Simulation summary

the reaction CH2CHCHC* → CHCHCHC* + H* on Si-terminated tetragonal WSi2(112) was studied in RPBE//rev-vdW-DF2 (remark: not checked against measurements; the surface itself rearranges), where its reaction energy (each species adsorbed separately) equals 0.42 eV.

Within RPBE on r2SCAN geometries, Ta-site Sb at the energy barrier top for 1/2[1-11] shear on (110) in elemental tantalum in Im-3m (remark: not checked against measurements) is found to have a segregation energy (on the site nearest the fault plane, negative if bound) of -0.197 eV.

Within HSE06 on r2SCAN geometries, an In atom (bonded to 6 O; 3.58 Å from the defect) at interstitial H (charge -1; as H on metal; nearest metals In at 1.9 Å, In at 2.0 Å, In at 2.8 Å, In at 2.8 Å and In at 3.3 Å) in amorphous In2O3 (remark: such values missed their lab check, which had only other elements; a learned potential made the glass; usually not the lowest form at this charge) is found to have a quadrupole coupling C_Q of ¹¹⁵In of 259 MHz.

Within HSE06, one F atom replacing one O atom in amorphous Ga-Zn oxide (Ga:Zn atomic ratio 1:1) (original O-site coordination: 1 Ga + 3 Zn at 1.89, 1.94, 1.97 and 2.05 Å, respectively) (remark: a learned potential made the glass; not checked against measurements; one site in one model; includes a lasting rearrangement of the glass) is found to have a reaction energy of filling the O vacancy (negative if favourable) (from ½F2, charge 0 when empty and +1 when filled, Fermi level at the conduction band minimum) of -3.57 eV and a reaction energy of filling the O vacancy (negative if favourable) (from ½F2, charge +2 when empty and +1 when filled, Fermi level at the conduction band minimum) of -5.43 eV.

substitutional N at the O site in a-InGaZnO with In:Ga:Zn = 2:1:1 (net defect charge -1, nitrogen as nitride, bound to zinc at 1.91 Å and to three indium atoms at 2.12, 2.14 and 2.15 Å) was studied in r²SCAN (remark: a learned potential made the glass), where its highest harmonic wavenumber of the defect's atoms, with the host held equals 629 cm-1 and its Bader charge of that N equals -1.53 e.

Within CCSD(T)//ωB97X-D3(BJ), gaseous SOBr2 (name: thionyl bromide) (remark: not checked against measurements; spin-contaminated) is found to have an anion vertical detachment energy of 4.70 eV.

AlClI3 on Al/Rh-terminated RhAl(110) was studied in rev-vdW-DF2 (remark: this method missed its lab check; some starts fell apart, so it may be short-lived), where its formation energy (against Al(s), HCl(g), HI(g) and H2(g)) equals -6.65 eV.

Within rev-vdW-DF2, the reaction MoH2Cp2* + O* → MoH2(cyclo[CCHCHCHCH])(Cp)* + OH* on Mo(110) (remark: this method missed its lab check; a lower minimum lies just before the saddle; the top lies below the separated reactants or products) is found to have an activation barrier from the separately adsorbed reactants of -0.09 eV.